DFT results

Formula; Space group; System; Functional; Magnetic moment per atom [μB/atom]
C4SiTi6V; P-6m2; +3% isotropic strain within the (10-10) plane; DFT (PBEsol); 0.06
F7Fe2KNa2; I4/mmm; -; r2SCAN meta-GGA; 0.00